Computed values

Formula & Space group & System & Method & Remark & Substitution energy [eV] \\
\hline
orthorhombic Cu4In3Sn & Pmm2 & Hg_In (site 2 of 3), sublattice concentration 1/12 & r²SCAN+SOC & doubtful: it includes the strain energy of another functional's geometry & 0.41 \\
tetragonal silver gallium telluride (AgGaTe2) & I-42d & Mo_Ag, sublattice concentration 1/8 & DFT (LDA) & doubtful: it includes the strain energy of another functional's geometry & 2.84 \\
RuSeTe & P21/c & P substituting for Te, 1 in 8 & DFT (r2SCAN) & - & 0.52 \\
cubic K2LiCrF6 & Fm-3m & Pt_Cr, sublattice concentration 1/4 & DFT (PBEsol) & doubtful: two programs disagree under PBEsol & 6.83 \\